Computed values

Al(iPr-amd)Cl2 adsorbed on Al/Cu-terminated η2-CuAl(001) (axes b < c < a), iPr-amd: N,N'-diisopropylacetamidinate by r²SCAN+rVV10//rev-vdW-DF2 (remark: the same calculation in rev-vdW-DF2 missed its lab check on binding energies) -> adsorption free energy in the harmonic approximation at 200 °C and 10 Pa -0.29 eV, adsorption free energy in the harmonic approximation at 300 °C and 10 Pa 0.02 eV, adsorption free energy in the harmonic approximation at 400 °C and 10 Pa 0.33 eV
C$_2$H$_6$(ads) on Ni$_2$Al$_3$(10$\bar{1}$1) with Al termination by r²SCAN+rVV10//rev-vdW-DF2 (remark: the same calculation in rev-vdW-DF2 missed its lab check on binding energies) -> adsorption free energy in the harmonic approximation at 200 °C and 10 Pa 0.69 eV, adsorption free energy in the harmonic approximation at 300 °C and 10 Pa 0.87 eV, adsorption free energy in the harmonic approximation at 400 °C and 10 Pa 1.05 eV
NO adsorbed on Al-terminated D023-ZrAl$_3$(110) by RPBE//rev-vdW-DF2 (remark: the same calculation in rev-vdW-DF2 missed its lab check on binding energies; some starts fell apart, so it may be short-lived) -> adsorption free energy in the harmonic approximation at 200 °C and 10 Pa -0.95 eV, adsorption free energy in the harmonic approximation at 300 °C and 10 Pa -0.69 eV, adsorption free energy in the harmonic approximation at 400 °C and 10 Pa -0.43 eV
cyclo-CH$_2$CH$_2$CH$_2$CH$_2$CH$_2$ adsorption structure on Ir(100) by optB88-vdW//rev-vdW-DF2 (remark: the same calculation in rev-vdW-DF2 missed its lab check on binding energies) -> adsorption free energy in the harmonic approximation at 200 °C and 10 Pa 0.38 eV, adsorption free energy in the harmonic approximation at 300 °C and 10 Pa 0.62 eV, adsorption free energy in the harmonic approximation at 400 °C and 10 Pa 0.87 eV
Al(N(CH3)2)2(acac) adsorbed on Al-terminated NiAl(100), acac: acetylacetonate by rev-vdW-DF2 (remark: this method missed its lab check on binding energies) -> adsorption free energy in the harmonic approximation at 200 °C and 10 Pa -2.39 eV, adsorption free energy in the harmonic approximation at 300 °C and 10 Pa -2.03 eV, adsorption free energy in the harmonic approximation at 400 °C and 10 Pa -1.67 eV
PtF$_3$ on Pt(111) by RPBE//rev-vdW-DF2 (remark: the same calculation in rev-vdW-DF2 missed its lab check on binding energies) -> adsorption free energy in the harmonic approximation at 200 °C and 10 Pa -0.88 eV, adsorption free energy in the harmonic approximation at 300 °C and 10 Pa -0.60 eV, adsorption free energy in the harmonic approximation at 400 °C and 10 Pa -0.31 eV
NH$_3$ on Al/Cu-terminated θ-CuAl$_2$(101) by RPBE//rev-vdW-DF2 (remark: the same calculation in rev-vdW-DF2 missed its lab check on binding energies) -> adsorption free energy in the harmonic approximation at 200 °C and 10 Pa 0.64 eV, adsorption free energy in the harmonic approximation at 300 °C and 10 Pa 0.86 eV, adsorption free energy in the harmonic approximation at 400 °C and 10 Pa 1.08 eV